First-principles data

crystal & symmetry & case & method & remark & result & lab value \\
\hline
ZrNi2Ge & P63/mmc & - & r2SCAN & - & atomic volume 14 Å³ per atom & - \\
hexagonal intermetallic Sr5Mg & #189 & - & PBEsol & doubtful: the average over energy may be far from the value at the Fermi level itself, and can even change the other way & DOS near EF (about ±0.2 eV) 1.076 states/eV per atom & - \\
monoclinic AuClCs3I2Rb & #6 & - & r2SCAN & - & atomic volume 50 Å³ per atom & - \\
LiTaIrAl & F-43m & - & r2SCAN & - & electron effective mass 0.33 mₑ & - \\
monoclinic As3PSi2Zn2 & #5 & +2% biaxial strain in the (001) plane & PBEsol & - & atomic volume 21 Å³ per atom & - \\
monoclinic Ti3VCr2N6 (titanium vanadium chromium nitride) & #12 & - & PBEsol & doubtful & calculated bandgap 0.0 eV & - \\
trigonal Pb6SSeTe4 & #156 & - & LDA & doubtful & harmonic average of the effective mass of holes over crystal directions 0.079 mₑ & - \\
Zn2STe & I-42d & - & r2SCAN & - & atomic volume 24 Å³ per atom & - \\
trigonal Ta3TiC2 (tantalum titanium carbide) & #164 & - & optB88-vdW & - & calculated bandgap 0.0 eV & - \\
IrAsO4 & I41md & - & PBEsol & - & atomic volume 10 Å³ per atom & - \\
Ca2BiI & R-3m & - & optB88-vdW & doubtful & electron effective mass 0.39 mₑ & - \\
triclinic intermetallic HfNb3PdIn & #1 & - & rMS-RPBEl & - & DOS near EF (about ±0.4 eV) 0.787 states/eV per atom & - \\
triclinic CdNa2SSe3Sn & #1 & - & MACE-MPA-0 (machine-learned potential) & - & transverse elastic wave velocity in the polycrystal 1.452 km s⁻¹; Debye temperature (elastic) 155.8 K & - \\
HfTaNbC3 & Imm2 & -1% uniaxial strain along [100] & PBEsol & without LO-TO splitting & highest phonon wavenumber at q = 0 (without LO–TO splitting) 655 1/cm & - \\
tetragonal sodium aluminate & #122 & on the lattice of NaGaO2 & HISS & - & calculated bandgap 6.5 eV & - \\
tetragonal LaCoP (lanthanum cobalt phosphide) & #109 & on the lattice of LaRhP & PBEsol+SOC & - & calculated bandgap 0.0 eV & - \\
Cd3ZnSe3Te & Pm & - & PBEsol & - & lowest q = 0 optical phonon frequency ν_opt (minus sign if imaginary) 33.47 1/cm & - \\
B2 MnRh & - & +0.8% biaxial strain in the (110) plane & SCAN+rVV10 & - & calculated bandgap 0.0 eV & - \\
monoclinic HfSeTe3Zr & #8 & - & r2SCAN+D3(BJ) & - & DOS near EF (about ±0.4 eV) 0.176 states/eV per atom & - \\
rhombohedral selenium & #148 & - & LDA (VWN) & - & calculated bandgap 1.0 eV & band gap = 1.9 eV (rhombohedral (Se6 rings)) \\
monoclinic CsIn2Rb3Te4Tl2 & #6 & - & PET-OMat-S (machine-learned potential) & without LO-TO splitting & highest phonon wavenumber at q = 0 (without LO–TO splitting) 117 1/cm & - \\
tetragonal AgN2P & #122 & at 16 GPa & ωB97X & - & calculated bandgap 8.9 eV & - \\
tetragonal intermetallic Ti2ZnSn & #123 & - & r2SCAN+rVV10 & - & formation energy -0.4 eV per atom & - \\
Ta2PdSb3 & P-4m2 & on the lattice of Zr2PdSb3 & r2SCAN & - & mean nearest-neighbour distance 2.922 Å; ⟨dNN⟩ (Ta site, 9-fold coordination) 3.003 Å & - \\